{"compound": "Mg4Ga4P3N", "space_group": "I4mm", "method": "BEEF-vdW", "volume per atom [Å3/atom]": 18}
{"compound": "K5AuO2Te", "space_group": "P4/mmm", "method": "PBEsol+D3", "volume per atom [Å3/atom]": 29}
{"compound": "HgZn3S3Se", "space_group": "R3m", "method": "DFT (LDA)", "theoretical smallest direct gap [eV]": 0.803}
{"compound": "trigonal LiNbO3", "system": "shear strain of +1.2% between the [0001] and [1-100] directions", "method": "DFT (PBEsol)", "minimum optical phonon frequency ω_min at the Γ point (imaginary modes negative) [cm-1]": 146.9, "average ε∞": 5.442, "directionally averaged long-wavelength refractive index": 2.333, "lab value": "unstrained LiNbO3 (R3c): electronic permittivity = 4.5 (single crystal, at 1060 nm, square of refractive index at 1.06 um), refractive index = 2.2 (average index)"}